Simulation summary

H vacancy in C7H14N2O4 in P-1 (site 2i at -0.01 0.18 0.97, in equilibrium with the phases into which the crystal would decompose) was studied in r2SCAN+rVV10 with HSE06 band edges, where its E_f(q = +1, EF = E_VBM) equals 1.41 eV, its E_f(q = 0, EF = E_VBM) equals 2.66 eV and its E_f(q = -1, EF = E_VBM) equals 5.07 eV.
monoclinic Mn₂Na₃SbO₆(131) in C2/m, monoclinic (O termination above Na₃Mn₂SbO₄, from the bulk band edges) was studied in r2SCAN+U, where its CBM depth below vacuum equals 2.19 eV.
Within HSE06, Ag vacancy in Ag2BiSbSe4 in Imma (site 4a at 0 0 0) is found to have a (0/-) CTL above the VBM of 0.00 eV and a (0/-) CTL below the CBM of 0.66 eV.
orthorhombic Ni₄LaSi(010) in Cmmm, orthorhombic (a half layer of LaSi termination above Ni) was studied in r2SCAN, where its surface energy σ equals 1.74 J/m^2.
Within r2SCAN with HSE06 band edges, the point defect Ag_In in rhombohedral InAgS₂ in R-3m, rhombohedral (remark: further charges may be stable) is found to have a (0/-) CTL above the VBM of 0.25 eV, a (0/-) CTL below the CBM of 0.66 eV, a (-/2-) CTL above the VBM of 0.37 eV and a (-/2-) CTL below the CBM of 0.54 eV.
Al migration by the interstitial mechanism in Y2O3 (bixbyite, charge +1) was studied in RPA+ on r2SCAN's orbitals (remark: this method missed its lab check), where its 3D migration barrier equals 0.83 eV.
The neutral point defect Va_Rh in orthorhombic Rh₅Ca₂B₄ in Fmmm, orthorhombic (site 8e at 0.25 0.25 0, Rh-rich) was studied in r2SCAN, where its unrelaxed formation energy E_f equals 3.05 eV and its ΔM_net equals 0.0 Bohr magnetons.
orthorhombic WVO₄ in Cmmm, orthorhombic was studied in r2SCAN, where its net magnetic moment μ equals 0.37 μB/atom.
The point defect Y_Hf in triclinic Hf₃Y₄O₁₂ in P-1, triclinic (site 2i at 0.11 0.14 0.91) was studied in r2SCAN with HSE06 band edges, where its (0/-) CTL above the VBM equals 1.14 eV and its (0/-) CTL below the CBM equals 4.98 eV.
The point defect Va_Ca in trigonal Cu₂CaS₂ in P-3m1, trigonal (in the growth that favours it most) was studied in r2SCAN with HSE06 band edges (remark: further charges may be stable), where its formation energy (EF = Eg/2) equals -0.56 eV.
The point defect N_O in monoclinic SnHPO₄ in P2₁/c, monoclinic (site 4e at 0.49 0.08 0.77) was studied in r2SCAN+rVV10 with HSE06 band edges (remark: further charges may be stable), where its number of unpaired electrons (q = 0) equals 1 and its number of unpaired electrons (q = -1) equals 0.00.
The neutral point defect Va_La in pyrochlore Hf₂La₂O₇ (La-rich) was studied in r2SCAN, where its defect formation energy equals 13.58 eV.
Within r2SCAN, orthorhombic PbCdK₂(001) in Cmcm, orthorhombic (K₂Pb termination above Cd, from the bulk band edges) is found to have a CBM depth below vacuum of 2.68 eV.
Li vacancy in Li2PdO2 in Immm was studied in HSE06 (remark: further charges may be stable), where its (0/-) CTL above the VBM equals 0.60 eV and its (0/-) CTL below the CBM equals 2.60 eV.
Beryllium diffusing interstitially in hexagonal SiC in P6₃mc, hexagonal (4H, q = +2) was studied in HSE06, where its (0 0 1) in-plane migration barrier equals 1.96 eV.
Within r2SCAN, orthorhombic CoFe₇(011) in Immm, orthorhombic (a half layer of Fe termination above Fe, Fe, Fe and Co) is found to have a surface energy σ of 2.66 J/m^2.
The point defect P_Si in reidite (ZrSiO₄) (in the growth that favours it most) was studied in r2SCAN with HSE06 band edges (remark: further charges may be stable), where its formation energy (EF = Eg/2) equals -0.23 eV.
Within HSE06, a Va_Al-Zn_Al pair in sapphire (Al₂O₃) (remark: Zn_Al–v_Al(-4) may not be converged; Zn_Al–v_Al can rearrange into a lower defect; v_Al can rearrange into a lower defect) is found to have an association energy for Fermi level in the middle of the gap (energy released on pairing) of -1.08 eV and an association energy for Fermi level at the conduction band minimum (energy released on pairing) of -1.08 eV.
Within r2SCAN with HSE06 band edges, the point defect As_S in cubic RhBiS in P2₁3, cubic (in the growth that favours it most) is found to have an E_f(q = 0, EF = E_VBM) of 1.23 eV and an E_f(q = -1, EF = E_VBM) of 1.24 eV.
rhombohedral Pd₄Y₃(10-11) in R-3, rhombohedral (Y termination above Pd and Pd) was studied in r2SCAN, where its mean surface energy γ equals 1.40 J/m^2 and its tensile surface stress averaged over both faces and all in-plane directions equals 0.9 N/m.
The (110) surface of Pt4B3 in C2/c (ending in B over Pt and PtB) was studied in r2SCAN, where its direction-averaged surface stress (tensile positive) equals 2.3 N/m.
monoclinic Zr₈N₇(100) in C2/m, monoclinic (a half layer of N termination above 4 Zr) was studied in r2SCAN, where its out-of-plane displacement of outer nitrogen atoms (positive away from the slab centre) equals -0.27 angstrom.
tetragonal Ni₂MgLa₂(110) in P4/mbm, tetragonal (2 Mg termination above La) was studied in r2SCAN, where its vacuum work function equals 3.17 eV.
The point defect Va_O in wolframite-type NbScO₄ in P2/c, monoclinic (site 4g at 0.28 0.39 0.06, in the growth that favours it most) was studied in r2SCAN with HSE06 band edges (remark: further charges may be stable), where its formation energy (EF = Eg/2) equals -0.19 eV.
The (001) surface of LaBiOSe2 in P4/nmm (ending in Se over Bi) was studied in r2SCAN+rVV10, where its energy of filled surface states above the top of the valence band equals 0.26 eV and its direction-averaged surface stress (tensile positive) equals 0.4 N/m.
monoclinic SnAuSe₄ in C2/m, monoclinic was studied in r2SCAN+rVV10, where its exfoliation energy per unit area equals 28.9 meV/Å^2, its energy cost per atom of exfoliating a layer equals 125 meV/atom, its rigid-layer exfoliation energy equals 40.1 meV/Å^2, its monolayer DOS at EF equals 0.62 per eV per atom and its work function of the layer equals 5.44 eV.
The point defect P_S in rhombohedral Au₃SbS₃ in R3c, rhombohedral (in the growth that favours it most) was studied in r2SCAN with HSE06 band edges, where its E_f(q = +1, EF = E_VBM) equals 0.60 eV, its E_f(q = 0, EF = E_VBM) equals 1.04 eV, its E_f(q = -1, EF = E_VBM) equals 2.06 eV and its E_f(q = -3, EF = E_VBM) equals 6.68 eV.
orthorhombic Mg₆Ge₂Si(001) in Immm, orthorhombic (Mg₂Ge termination above Mg₂Si) was studied in r2SCAN, where its surface energy σ equals 0.88 J/m^2.
Within r2SCAN, monoclinic K₂Be(SeO₄)₂·2H₂O(110) in P2₁/c, monoclinic (OH (out of O₃H₃) termination above H (out of SeH), O (out of O₂H), OH (out of O₂H), Se (out of SeH), O₂H₂ (out of O₃H₃) and 2 O, from the bulk band edges) is found to have an ionization energy of 7.62 eV.
Interstitial H in YMgAlSe4 in Imma was studied in HSE06 (remark: further charges may be stable), where its (+/-) CTL above the VBM equals 1.31 eV and its (+/-) CTL below the CBM equals 0.09 eV.
monoclinic P₂S₇(100) in P2₁/c, monoclinic (S termination above S) was studied in r2SCAN+rVV10, where its surface energy σ equals 0.15 J/m^2.
Within r2SCAN+rVV10 with HSE06 band edges, the point defect Al_Zn in monoclinic Zn₃Te₂Se in Cc, monoclinic (site 4a at 0 0.08 0, in the growth that favours it most) is found to have a formation energy (EF = Eg/2) of 0.30 eV.